DFT results

BiSb$_{3}$Se$_{8}$ [P1, triclinic] | HSE06+D3 (remark: doubtful) | ΔH$_{mix}$ relative to SbSe$_{2}$ (C2/m) and BiSe$_{2}$ (C2/m) 0.953 meV/atom
Bi$_{3}$SbSe$_{8}$ [P1, triclinic] | r2SCANh (remark: doubtful: it includes the strain energy of another functional's geometry) | ΔH$_{mix}$ relative to SbSe$_{2}$ (C2/m) and BiSe$_{2}$ (C2/m) 1.208 meV/atom
BiSbSe4 [P-1] | LDA (remark: doubtful: it includes the strain energy of another functional's geometry) | ΔH$_{mix}$ relative to SbSe$_{2}$ (C2/m) and BiSe$_{2}$ (C2/m) 0.518 meV/atom